Compound, Space group, Case, Theory, Remark, Result
non-crystalline In–Ga–Zn oxide with [In]:[Ga]:[Zn] = 1:3:2, -, "Ga atom (bonded to 5 O; to 4 O without the defect; 3.58 Å from the defect) at an O vacancy (charge +2; the missing O was bonded to 2 In, 1 Ga and 1 Zn; nearest metals Ga at 2.1 Å, In at 2.3 Å, Zn at 2.5 Å, In at 2.7 Å and Ga at 3.6 Å)", HSE06 on r2SCAN geometries, such values missed their lab check; a learned potential made the glass; includes a lasting rearrangement of the glass, C_Q(⁷¹Ga) -19.7 MHz
gaseous Hguan, -, "name: N,N'-diisopropyl-N'',N''-dimethylguanidine", ωB97X-D3(BJ), -, "lowest net Hirshfeld charge on any CH3 fragment 0.00 e; Hirshfeld charge of the most positive CH3 group 0.08 e; lowest net Hirshfeld charge on any CH fragment 0.03 e; Hirshfeld charge of the most positive CH group 0.06 e; min. Hirshfeld charge, single N atom (no N–H bond) -0.24 e; max. Hirshfeld charge per N atom bearing no H -0.12 e"
"SiMe3Cl adsorbed on bare Ge(100), with buckled dimers (p(2×2))", -, "undissociated, 0.78 molecules/nm²", HSE06-D3//r2SCAN+rVV10, the same calculation in r2SCAN+rVV10 missed its lab check, binding energy to the surface (negative if bound) -0.74 eV
"HCOOH on a Si(100)-(2×1) slab whose dimers each hold one NH2 and one H, with all NH2 on the same side of the row", -, "undissociated, 0.85 molecules/nm²", HSE06-D3//r2SCAN+rVV10, "not checked against measurements; at best metastable, as a reacted form is lower in r2SCAN+rVV10", binding energy to the surface (negative if bound) -0.67 eV
ZnInGaO4, R3m, "As on In's site, ordered model, charge +2, no free-carrier scattering, 1e20 defects/cm³, averaged over directions", HSE06 (partly with r2SCAN force constants) + T-matrix and Boltzmann transport, "the same calculation in r2SCAN missed its lab check on dopants that give free carriers; the defect's scattering is probably a little low; the real, disordered material conducts heat much less well", κ_ph at 300 K for a 20 nm phonon-boundary scattering length 5.14 W m⁻¹ K⁻¹; κ_ph at 300 K for a 100 nm phonon-boundary scattering length 8.90 W m⁻¹ K⁻¹; κ_ph at 300 K for a 1000 nm phonon-boundary scattering length 15.1 W m⁻¹ K⁻¹
the gas-phase dissociative ionization e⁻ + CF3OH → CF2OH⁺ + F + 2 e⁻, -, parent molecule: trifluoromethanol, B2GP-PLYP-D3(BJ)//ωB97X-D3(BJ), this method's mean absolute error is over its lab check's limit, 0 K thermochemical limit for the reaction 13.15 eV
He + F system (two neutral atoms in free space), -, "lowest electronic state found, relative to the separated-atom limit", scalar-relativistic Hartree-Fock, not checked against measurements, interatomic potential energy U(r) at r = 0.05 Å 3831.4 eV; interatomic potential energy U(r) at r = 0.07 Å 2470.4 eV; interatomic potential energy U(r) at r = 0.1 Å 1503.1 eV; interatomic potential energy U(r) at r = 0.125 Å 1074.9 eV; interatomic potential energy U(r) at r = 0.15 Å 799.9 eV; interatomic potential energy U(r) at r = 0.2 Å 474.0 eV
Se + Mo system (two neutral atoms in free space), -, "lowest electronic state found, relative to the separated-atom limit", scalar-relativistic MP2, not checked against measurements, interatomic potential energy U(r) at r = 1 Å 169.1 eV; interatomic potential energy U(r) at r = 1.1 Å 108.6 eV; interatomic potential energy U(r) at r = 1.3 Å 44.58 eV; interatomic potential energy U(r) at r = 1.4 Å 27.45 eV; interatomic potential energy U(r) at r = 1.5 Å 15.81 eV; interatomic potential energy U(r) at r = 1.6 Å 8.277 eV
zinc-blende Ge0.5Si0.5, -, silicon-site manganese (MnSi), DD-RSH-CAM, may be too deep; less sure for a partly filled d or f shell; this method missed its lab check, (0/-) acceptor level above the valence band 0.45 eV; (0/-) acceptor level below the conduction band 0.56 eV
"one calcium atom on a suspended hexagonal BN single layer with a four-atom nanopore centred on a missing B site, its three neighbours also missing", -, "adatom at its adsorption site, supercell with 68 sheet atoms", HSE06+rVV10 on r2SCAN+rVV10 geometries, -, highest occupied level relative to vacuum on the atom side -2.99 eV; E_LUMO vs. vacuum level on the side with the atom -2.28 eV
amorphous HfO2 with 6.7 OH/nm², -, "reaction O-H* + HfCl4 → O-HfCl3* + HCl at a full inhibitor layer of butylamine (bound by BuNH2 + OH* → C4H10N* + H2O; 4.2 per nm²), surface cell area 1.19 nm², p = 10 Pa", transition-state theory on ωB97M-V//r2SCAN+rVV10, "not checked against measurements; from a constrained structure, not a true saddle; one patch of a glass that a learned potential made; the top may be a constrained point on the way into the layer; with estimated vibrations", "log10 of the net rate per site in s⁻¹ at 150 °C, for this reaction in the absence of competing ones 3.2; log10 of the net rate per site in s⁻¹ at 250 °C, for this reaction in the absence of competing ones 2.4; log10 of the net rate per site in s⁻¹ at 350 °C, for this reaction in the absence of competing ones 1.8"
an isolated pair of neutral Na and Xe atoms, -, "lowest electronic state found, positive if the Xe end is positive", scalar-relativistic r2SCAN, -, dipole moment μ at an interatomic distance of 2 Å 3.45 D; dipole moment μ at an interatomic distance of 2.2 Å 3.55 D; dipole moment μ at an interatomic distance of 2.4 Å 3.49 D; dipole moment μ at an interatomic distance of 2.6 Å 3.28 D; dipole moment μ at an interatomic distance of 2.8 Å 2.94 D; dipole moment μ at an interatomic distance of 3 Å 2.54 D
gas-phase ion-pair formation e⁻ + Cu(NEt2) → Cu⁻ + NEt2⁺ (rearranged) + e⁻, -, -, r2SCAN-D4//ωB97X-D3(BJ), not checked against measurements, 0 K thermochemical limit for the reaction 6.02 eV
an O vacancy near the interface of orthorhombic Hf0.5Zr0.5O2(100) on amorphous Al2O3, -, "0.0 Å into the amorphous Al2O3 from interface 1, total charge 0, reaction: among the atoms of the O vacancy + H2, a step that breaks Al-H and Al-H and forms Zr-H and Hf-H", RPBE + transition-state theory with a kT/h prefactor, "one path at one site in one model; a more direct path may be much lower; a higher saddle may be missing; more than one step, with one saddle converged; not checked against measurements", log10(k_f/s⁻¹) with zero-point energy correction at 125 °C 0.7; log10(k_f/s⁻¹) with zero-point energy correction at 400 °C 5.9
Ru, "P63/mmc, hexagonal", "(11-20) cleavage, cleaved between atomic layers spaced 1.35 Å apart", r2SCAN+rVV10 on r2SCAN geometries, not checked against measurements; r2SCAN probably overstates the clean faces' magnetism, "ideal work of separation to form two surfaces relaxed with (1×1) periodicity 7.96 J m⁻²; sum of the unrelaxed surface energies of the two cleavage faces (γ_1 + γ_2) 8.15 J m⁻²; peak cohesive stress in unrelaxed cleavage, approximated by the stress at r2SCAN's peak-stress opening 47.6 GPa"
methylated amorphous SiO2 with 2.8 × 10¹⁴ Si-CH3/cm² and 1.4 × 10¹⁴ OH/cm² (SiOCH model), -, "reaction [C2H3O2]* + Ru(chd)(CO)3 → [C2H3O2]Ru(chd)(CO)2* + CO (Ru(chd)(CO)3 = tricarbonyl(1,3-cyclohexadiene)ruthenium) at a full inhibitor layer of acetic acid (bound by AcOH + OH* → C2H3O2* + H2O; 0.7 per nm²), surface cell area 1.45 nm², p = 10 Pa", transition-state theory on r2SCAN+rVV10, not checked against measurements; an unconfirmed saddle; one patch of a glass that a learned potential made; the slab may have a lower form; with estimated vibrations, log10 of the prefactor of the reaction from the adsorbed state in s⁻¹ at 250 °C 13.7; log10 of the forward rate constant from the adsorbed state (s⁻¹) at 250 °C -4.9
ScPdSi, Pnma, "r2SCAN structure, axes b < a < c", r2SCAN + Boltzmann transport with a constant mean free path, this method missed its lab check; so anisotropic that a polycrystal's value can lie far from the mean, "ordinary low-field Hall coefficient R_H for B ∥ a at 295 K (negative for electrons) 2.96 ×10⁻¹⁰ m³/C; 295 K ordinary Hall coeff. (low field, B along b, − for electrons, + for holes) 0.830 ×10⁻¹⁰ m³/C; low-field ordinary Hall coefficient R_H at 295 K for B ∥ c 3.16 ×10⁻¹⁰ m³/C; ordinary R_H at 295 K (low-field limit, directional average, negative if electron-like) 2.32 ×10⁻¹⁰ m³/C"
interstitial O in amorphous In-Zn oxide (In:Zn = 2:1), -, "at a site where it rests at charge 0 as a peroxide ion, with O bonded to In at 2.11 Å, In at 2.23 Å, and O bonded to Zn at 1.97 Å, In at 2.20 Å, Fermi level at the conduction band minimum, against ½O2", HSE06 (relaxed in HSE06), "a learned potential made the glass; not checked against measurements, and a related check on crystals missed; one site in one model", formation energy in charge state 0 0.71 eV; formation energy in charge state -1 0.70 eV; formation energy in charge state -2 -0.06 eV
gas-phase ion-pair formation e⁻ + Si(vinyl)Cl2 → SiCl2⁻ + C2H3⁺ + e⁻, -, -, PBE0-D3(BJ)//ωB97X-D3(BJ), not checked against measurements, 0 K thermochemical limit for the reaction 9.90 eV
an O vacancy with added S near the interface of amorphous Al2O3 on amorphous In3GaZn2O8, -, 0.4 Å into the amorphous In3GaZn2O8 from interface 1, DFT-r2SCAN, one site in one model; a metastable level in HSE06; the glass itself may hold the carrier; the passivant doesn't stay bonded at the defect; includes a wider rearrangement of the stack; the same calculation in HSE06 missed its lab check, +3/+2 CTL referenced to the VBM of amorphous In3GaZn2O8 0.21 eV
the gas-phase dissociative electron attachment e⁻ + TiF4(OH2) → TiF4⁻ + H2O, -, -, r2SCAN-D4//ωB97X-D3(BJ), not checked against measurements, 0 K thermochemical limit for the reaction -0.65 eV
gaseous n-C4H10, -, name: butane, r2SCAN-D4//ωB97X-D3(BJ), this method's mean absolute error is over its lab check's limit, ionization energy without geometry relaxation 10.81 eV
clean TiN(100), -, "reaction Hf(NMe2)4 → C8H23HfN4* + H* (by C-H scission, on the surface's metal atoms; Hf(NMe2)4 = tetrakis(dimethylamido)hafnium) at a full inhibitor layer of acetic acid (bound by AcOH → C2H3O2* + ½ H2; 5.6 per nm²), 1.78 nm² of surface per supercell", rev-vdW-DF2//r2SCAN+rVV10, "not checked against measurements; from a constrained structure, not a true saddle", "E_TS − E(separated reactants) 2.80 eV; change in transition-state energy due to the inhibitor (inhibited − uninhibited, most favorable site on each) 4.31 eV"
InAs (F-43m) with 6.25% of the In atoms replaced by B (1.1×10²¹ cm⁻³), -, "periodic supercell, dopant charge state q = 0, undoped r2SCAN+rVV10 cell parameters, site point group -43m", DFT-r2SCAN, not checked against measurements, avg. NN bond length at the B atom 2.192 Å; off-centre displacement of boron 0.00 Å; mean bond distance between the atom to be replaced and its first neighbours in the perfect host crystal 2.634 Å